First-principles data

Within optB88-vdW on rev-vdW-DF2 geometries, an ordered monolayer of the amine C12H27N (R-NH2 → RNH2*, R = dodecyl) on bare Ni(111) (3.85 molecules per nm², 1 per cell) (remark: not checked against measurements) is found to have an average reaction energy per adsorbate (uncoated surface and gas as reference, negative = favourable) of -2.19 eV. An In atom (bonded to 5 O; 2.95 Å from the defect) at interstitial H (charge -1; as a hydroxyl; nearest metals Zn at 2.5 Å, Zn at 2.5 Å, In at 2.6 Å, In at 2.9 Å and In at 3.1 Å) in amorphous In-Zn oxide (In:Zn = 1:1) was studied in r2SCAN meta-GGA (remark: not checked against measurements; a learned potential made the glass; it may ionize in a larger cell; metals trap two of the electrons, and in HSE06 such forms are almost never as stable as charge +1; includes a lasting rearrangement of the glass; without the cell's charged background, about 0.2 eV higher per unit of positive charge; with the core hole its sign may differ), where its In 1s binding energy shift without final-state effects, relative to the In average in the defect-free film equals 0.06 eV and its In 1s binding energy shift in the initial-state approximation, relative to the same atom without the defect equals 0.20 eV. The reaction O-In(NMe2)2* + NH3 → O-In(NH2)(NMe2)* + HNMe2 (co-reactant's ligand exchange; following O-H* + In(NMe2)3 → O-In(NMe2)2* + HNMe2; the grafted In is bonded to one O and one OH of the surface) on SiO2(101) (α-cristobalite, 4.9 single silanols/nm²) (1.63 nm² cell) was studied in r2SCAN+rVV10 (remark: the starting surface has a lower form), where its ε_HOMO of the starting slab relative to the vacuum level equals -5.60 eV, its vacuum-referenced LUMO level of the slab prior to the reaction equals -1.86 eV, its post-reaction HOMO level of the slab relative to E_vac (any gaseous by-product removed) equals -5.17 eV and its position of the reacted slab's lowest empty electronic state relative to E_vac after release of any product gas equals -2.18 eV. Within harmonic transition-state theory on rev-vdW-DF2, the surface reaction SiHCl3(ads) → SiHCl2(ads) + Cl(ads) on Ni/Si-terminated NiSi(111) initially covered with CH2CHCH2 at 1.7 per nm² (1.16 nm² cell) (remark: this method missed its lab check on clean surfaces' barriers; any barrier to entering the layer is left out; the saddle is mainly another motion than the bond's breaking) is found to have a log₁₀ of the reaction probability per gas-surface collision at 300 °C, without blocking by the layer of -2.3. A C atom (bonded to 3 H and C; one of 3 alike) of intact adsorbed GaEt3 on bare Co(0001) (coverage 1.19 per nm²) was studied in r2SCAN+rVV10 (remark: at best metastable, as a reacted form is lower), where its minimum C–H bond length equals 1.09 angstrom, its longest C–H bond length equals 1.10 angstrom, its C–C bond length equals 1.53 angstrom and its height along the surface normal, measured from the adsorbate-free slab's topmost heavy atom equals 3.3 angstrom. CO2 adsorbed on the clean In0.5Ga0.5As(110) surface (coverage 0.69 per nm², intact) was studied in rev-vdW-DF2//r2SCAN+rVV10 (remark: the same calculation in r2SCAN+rVV10 missed its lab check; the alloy is an ordered stand-in), where its adsorption energy (negative if bound) equals -0.23 eV. C on O's site next to Sc on Hf's site in monoclinic HfO2 [P21/c] (charge 0, spin 1/2, on the O site with 3 Hf at a mean 2.08 Å, about C1 symmetry, nucleus: O with 4 Hf at 2.16 to 2.24 Å, 2.64 Å from the atom with the most spin) was studied in HSE06 hybrid DFT, where its local p-channel spin population (PAW-sphere projection) equals 0.021 electrons. scission of surface-bound CH3N(CH)NH2 into surface-bound CH3NCH and NH2 on W(110) was studied in optB88-vdW//rev-vdW-DF2 (remark: the same calculation in rev-vdW-DF2 missed its lab check), where its E_a from the adsorbed reactant equals 0.20 eV. pyridine adsorbed on fluorinated bixbyite Y2O3(111), with 9.3 F per nm² (coverage 0.52 per nm², intact) was studied in rev-vdW-DF2//r2SCAN+rVV10 (remark: not checked against measurements; one of several forms of this termination), where its adsorption energy (negative if bound) equals -1.01 eV. Within r2SCAN meta-GGA, interstitial C next to interstitial C in 4H-SiC [P63mc] (net spin 0 μB at charge +2 and 1 μB at charge +1) (remark: this method missed its lab check) is found to have a (2+/+) charge transition level above the VBM of 0.06 eV and a (2+/+) charge transition level below the CBM of 2.55 eV. Within DFT (PBEsol), the band of the in-plane vibration of H bonded to three Ru (mixed with the up-and-down vibration of H bonded to three Ru; the higher in wavenumber of 2 such; one mode per cell) at the reacting site after the step C5H5* → C5H4* + H* (earlier: Cp is adsorbed alone) on clean (0001) surface of ruthenium (1.0 nm² cell) (remark: such values missed their lab check in r2SCAN+rVV10; the product may have lower forms) is found to have a harm. freq. of 850 cm^-1. gaseous CH2FI (name: fluoroiodomethane) was studied in binary-encounter-Bethe (BEB) theory on Hartree-Fock orbitals with an ωB97M-V threshold (remark: this method missed its lab check), where its maximum of the total ionization cross section σ_ion(E) for electron collisions equals 8.29 Å². Within ωB97M-V/SMD//B3LYP-D4 with no outer waters, the aqueous equilibrium [NiBr(H2O)5]⁺ + Br⁻ ⇌ [NiBr2(H2O)4] + H2O (remark: this method missed its lab check; the method's mean absolute error on like measurements is 9.3 log units) is found to have a log stability constant (log₁₀ K) at 25 °C of 3.9 and a standard Gibbs free energy change for the reaction at 25 °C of -22.4 kJ/mol. Within r2SCAN+rVV10, an isolated Rh adatom on a 1T-PtS2 monolayer (remark: this method missed its lab check on metal adatoms) is found to have an E_ads (vs. isolated atom, negative = bound) of -3.045 eV. Within LC-ωPBE-D3(BJ)/SMD//B3LYP-D4, Si–Si bond cleavage in the silicon cluster model Si(OH)3-Si(OH)3 by HF2⁻ in aqueous solution (3 further explicit waters, etchant at 1 mol/L, associative path) (remark: this method missed its lab check) is found to have a product-complex free energy at 25 °C, referenced to the free reactants of -120.3 kJ/mol. Rhodium substituting for gallium in monoclinic IGZO [P2/m, monoclinic] (Ga and Zn ordered in rows, charge -1, spin 1/2, about Cs symmetry, nucleus: O with 1 Ga at 1.81 Å, 2 Zn at 1.95 to 2.19 Å and 1 Rh at 2.09 Å, 2.09 Å from the atom with the most spin, mean of 2 alike) was studied in r2SCAN on HSE06 geometries, where its oxygen-17 quadrupole coupling constant (QCC) equals 4.09 MHz and its atomic spin population (Voronoi partitioning) equals 0.029 electrons.